Formula, Space group, System, Method, Remark, Result, lab value
LiCuInAlTe3S, P1, -, vdW-DF2, -, computed electronic band gap 0.7 eV, -
NaMgSb, F-43m, -, PBEsol, doubtful, static dielectric constant 14, -
ZnGaN2, P-4m2, -, BEEF-vdW, doubtful: the cell and its end members may not have kept one structure, ΔE_mix vs. F-43m ZnN and F-43m GaN 5.760 meV atom⁻¹, -
Ta4AlW5, P4/mmm, -, EAM (force field), without LO-TO splitting, top zone-centre optical mode 267 cm-1, -
BeGePAs, Cc, -, HSEsol+SOC, -, electron effective mass 0.32 mₑ, -
Heusler FeCo2In, -, -, PBEsol, -, lowest zone-center optical phonon frequency (negative if imaginary) 181.1 cm-1, -
periclase (MgO), -, under uniaxial strain of +1.6% in the [110] direction, G0W0+BSE, -, RI at 589 nm (incl. excitons) 1.776, unstrained MgO (Fm-3m): refractive index 1.7 (approximate)
Ir4NiPd3Si4, I-42m, -, r2SCAN, -, elastic stiffness constant C33 379.6 GPa; elastic stiffness constant C44 56.27 GPa; Hill-averaged Poisson ratio 0.375; polycrystalline longitudinal elastic wave velocity vl 4.671 km/s; transverse acoustic velocity vT in polycrystalline form 2.090 km/s; Debye temperature (elastic) 292.8 K, -
Ag4CuAu3P4, I-42m, -, MACE-MPA-0 (machine-learned potential), -, E_f 0.2 eV per atom, -
Ag2ZnGeS4, I-42m, -, PET-OMat-S (machine-learned potential), -, elastic stiffness constant C44 29.86 GPa; Hill-averaged Poisson ratio 0.336; polycrystalline longitudinal elastic wave velocity vl 4.408 km/s; transverse acoustic velocity vT in polycrystalline form 2.190 km/s; Debye temperature (elastic) 260.9 K, -
Co3PtSi8, Pm-3m, -, SCAN, -, density of electronic states g(E) within roughly 0.4 eV on either side of the Fermi level 0.294 states/eV per atom, -
Ga4BP4Sb, R3m, 12 GPa, OFR2, -, density of electronic states g(E) within roughly 0.2 eV on either side of the Fermi level 0.112 states/eV per atom, -